Computed values

reaction MoO2(acac)2(g) + 15/16 (CH3)3CNH2(g) → Mo(s) + 19/8 CH3CCC(CH3)O(g) + 15/16 CH3CN(g) + 29/8 H2O(g), acac: acetylacetonate
functional: rev-vdW-DF2
remark: this method missed its lab check, putting depositions too far uphill
ΔE_rxn (electronic): 8.21 eV
Gibbs free energy of reaction at 200 °C and 1 bar partial pressure of each gas: 3.52 eV
Gibbs free energy of reaction at 300 °C and 1 bar partial pressure of each gas: 2.62 eV
Gibbs free energy of reaction at 400 °C and 1 bar partial pressure of each gas: 1.72 eV

the reaction Ru(CH2CHCHCH2)(PhEt)(g) + 4 NH3(g) → Ru(s) + PhEt(g) + 4 HCN(g) + 7 H2(g), PhEt: ethylbenzene
functional: r2SCAN+rVV10//rev-vdW-DF2
remark: this method missed its lab check, putting depositions too far uphill
ΔE_rxn (electronic): 8.31 eV
Gibbs free energy of reaction at 200 °C and 1 bar partial pressure of each gas: 2.15 eV
Gibbs free energy of reaction at 300 °C and 1 bar partial pressure of each gas: 1.20 eV
Gibbs free energy of reaction at 400 °C and 1 bar partial pressure of each gas: 0.23 eV